First-principles data

Compound; Symmetry; Case; measured; Functional; Remark; Surface energy [J/m2]
orthorhombic InGa2As3(100) slab; Imm2; 6.1 Å thick layer; -; PET-MAD-S 1.6 (machine-learned potential); -; 0.67
trigonal ZrV2CN2(11-20) slab; P3m1; 9.1 Å thick layer; -; PW91; doubtful: it includes the strain energy of another functional's geometry; 2.13
zinc-blende MgSe(110) slab; -; 8.4 Å thick layer; -; PW91; doubtful: it includes the strain energy of another functional's geometry; 0.45
rhombohedral InGaSe3(11-20) slab; R3c; 3.4 Å thick layer; -; GGA-PBE; -; 0.30
rhombohedral Cd2SSe(11-20) slab; R-3m; 3.9 Å thick layer; -; PET-OMat-S (machine-learned potential); -; 0.30
trigonal WAlN2(11-20) slab; P3m1; 5.9 Å thick layer; -; rSCAN; doubtful: it includes the strain energy of another functional's geometry; 1.37
ceria (CeO2); -; (111) surface plane, 9.5 Å thick layer; CeO2 (Fm-3m): mean surface energy = 0.86 J/m² (surface enthalpy, hydrated surface, averaged over facets, calorimetry on nanoparticles); PBE+D3(BJ); -; 1.01
monoclinic Ni3In2Bi2(001) slab; C2/m; 15.4 Å thick layer; -; PET-OMat-S (machine-learned potential); -; 0.68